Simulation summary

Formula, Symmetry, Case, Functional, Result
YB2C2, I4/mcm, -, HSE06, density of states within about 0.2 eV of the Fermi energy 0.136 states/eV per atom
TiPd7, I4/mmm, +1.2% isotropic strain within the (100) plane, r2SCAN, density of states within about 0.2 eV of the Fermi energy 0.772 states/eV per atom; E_strain 1.974 meV atom⁻¹; average in-plane stress (tensile positive) 1.971 GPa
Ta2B, R3m, -, HSE12s, density of states within about 0.2 eV of the Fermi energy 0.468 states/eV per atom
V2Pt, Fmmm, on the lattice of V2Ni, LDA, density of states within about 0.2 eV of the Fermi energy 0.895 states/eV per atom; average electron speed at the Fermi level 3.621 10⁵ m/s
In2N, P6_3mc, -, r2SCAN+SOC, density of states within about 0.2 eV of the Fermi energy 0.210 states/eV per atom
ZrPt2S2Te4, P3m1, under 0.5 GPa, r2SCAN+rVV10, density of states within about 0.2 eV of the Fermi energy 0.387 states/eV per atom
MoC, Cmcm, -, HISS, density of states within about 0.2 eV of the Fermi energy 0.365 states/eV per atom; average electron speed at the Fermi level 7.745 10⁵ m/s
Y2TeS, R3m, -, LDA, density of states within about 0.2 eV of the Fermi energy 0.178 states/eV per atom; average electron speed at the Fermi level 3.309 10⁵ m/s
Pt2GaSi, P4/mmm, -, WC, density of states within about 0.2 eV of the Fermi energy 0.334 states/eV per atom; average electron speed at the Fermi level 7.971 10⁵ m/s
Zn2In, Cmcm, -, PBEsol+SOC, density of states within about 0.2 eV of the Fermi energy 0.320 states/eV per atom
Ta2Cr3Mn, R-3m, on the lattice of Ta2V3Mn, PBEsol, density of states within about 0.2 eV of the Fermi energy 1.573 states/eV per atom
SrAgZnSi2, I-4m2, -, PBEsol, density of states within about 0.2 eV of the Fermi energy 0.232 states/eV per atom; Voigt–Reuss–Hill shear modulus 52.65 GPa; modulus of elasticity (Hill average) 129.4 GPa; C11 145.0 GPa; C12 32.41 GPa; C13 52.56 GPa
MgVPb, P4/nmm, under 4 GPa, LDA, density of states within about 0.2 eV of the Fermi energy 0.570 states/eV per atom
Ta2WNbP4, P-6m2, -, r2SCAN, density of states within about 0.2 eV of the Fermi energy 0.304 states/eV per atom
Ru2Si, Fm-3m, -, TM, density of states within about 0.2 eV of the Fermi energy 1.116 states/eV per atom; average electron speed at the Fermi level 4.888 10⁵ m/s
Ta2Hf2Ru, I4/mmm, -, BLYP, density of states within about 0.2 eV of the Fermi energy 1.248 states/eV per atom